Compound & Symmetry & Case & Functional & Remark & Result \\
\hline
U$_2$TiO$_6$ & P2/c & - & r²SCAN & the magnetic order is undecided & highest magnetic moment on any atom 1.66 Bohr magnetons; magnetic polarization J 0.41 T; energy of the lowest non-ferromagnetic order relative to the ferromagnetic state 0.0 meV per magnetic atom \\
TiNiCuAl & F$\bar{4}$3m & - & PBE & - & calculated E$_g$ 0.00 eV \\
Na$_2$FeO$_3$ & C2/c & - & r²SCAN & - & density 3.28 g/cm^3; energy relative to the most stable decomposition products 12 meV atom⁻¹; cohesive energy per atom 4.22 eV/atom \\
Cu2ReCl6 & R-3 & - & r2SCAN+rVV10 & - & net magnetic moment μ 0.00 μ_B/atom \\
cubic UPd4Au & No. 216 & - & PBE & - & highest magnetic moment on any atom 1.76 Bohr magnetons; magnetic polarization J 0.17 T; spin polarization ratio at the Fermi energy (absolute value) 75 %; energy of the lowest non-ferromagnetic order relative to the ferromagnetic state 3 meV per magnetic atom \\
InPaO$_4$ & C2/c & gap: HSE06, wavelength: 589, thickness: 500 & r2SCAN+rVV10 with independent particles and HSE06's gap & - & independent-particle electronic dielectric constant 4.70 \\
orthorhombic YMn2PdO6 & No. 65 & - & r²SCAN & - & highest magnetic moment on any atom 3.11 Bohr magnetons; magnetic polarization J 0.73 T; spin polarization ratio at the Fermi energy (absolute value) 100 %; energy of the lowest non-ferromagnetic order relative to the ferromagnetic state 14 meV per magnetic atom \\
Cu$_2$FeVO$_4$ & P$\bar{1}$ & - & r2SCAN+U & - & density 5.45 g/cm^3; energy relative to the most stable decomposition products 26 meV atom⁻¹ \\
Hg$_3$SO$_4$ & C2/m & - & r2SCAN+D4 & - & calculated direct band gap 1.48 eV \\
Rb$_2$MoTeF$_5$ & P1 & - & r2SCAN+U & - & highest magnetic moment on any atom 1.45 Bohr magnetons; magnetic polarization J 0.00 T; energy of the lowest non-ferromagnetic order relative to the ferromagnetic state -3 meV per magnetic atom \\
Mg(OH)$_2$ & Pmn2$_1$ & - & r2SCAN+D3 & - & net magnetic moment μ 0.00 μ_B/atom \\
DyMgPd$_2$ & Fm$\bar{3}$m & - & r²SCAN & 4f moments left out & net magnetic moment μ 0.00 μ_B/atom \\
CdCN2 & R-3m & - & AFQMC on cohesion (with the RPA's size correction) & - & AFQMC cohesive energy 4.52 eV/atom; relative correlation contribution to the cohesive energy 44 % \\
K$_2$NiSe$_2$ & Ibam & u: 12.0, double counting: following, kelvin: 600 & PBEsol+DMFT at 600 K with U = 12 eV & - & magnetic-ion contribution to the states at the poorer edge of the DMFT gap (0 if there is no gap or a wide band sets it) 0.0 % \\
BaLu$_2$S$_4$ & Cmcm & - & r²SCAN & - & ΔE$_f$ -2.40 eV/atom \\
SrRh$_6$As$_4$ & P$\bar{6}$m2 & - & r²SCAN & - & net magnetic moment μ 0.00 μ_B/atom \\
Cs3As & Cmcm & - & AFQMC on cohesion (against r2SCAN) & - & ΔE$_{coh}$ (AFQMC − DFT) 0.03 eV/atom \\
Rb$_2$Sr$_2$Ir$_2$O$_9$ & P$\bar{6}$m2 & - & r²SCAN & - & volume 16.0 Å^3/atom \\
Be$_5$B$_7$ & P$\bar{4}$3m & - & PBE & - & bulk modulus B$_0$ 200 GPa \\
LiAgFeF$_6$ & Pc & - & r²SCAN & - & net magnetic moment μ 0.44 μ_B/atom \\
KGaSn2Se6 & P1 & - & r2SCAN+rVV10 & - & ΔE$_f$ -0.69 eV/atom \\
ilmenite-type NiMnO$_3$ & - & transition: Curie & r2SCAN+rVV10 fit to orders, mean field & - & T$_C$^MFA (total-energy mapping) 532 K \\
KAgPbF6 & R3 & - & HSE06 & - & calculated direct band gap 1.75 eV \\
CaMoF$_3$ & Pm$\bar{3}$m & - & r²SCAN & - & ΔE$_f$ -2.26 eV/atom \\